Calculated properties

| crystal | space group | functional | remark | energy of mixing from ZrHfSiO6 and ZrPbSiO6 in the P2 structure [meV/atom] |
|---|---|---|---|---|
| Zr2HfPbSi2O12 | C2, #5 | DFT (LDA) | doubtful: it includes the strain energy of another functional's geometry | -0.871 |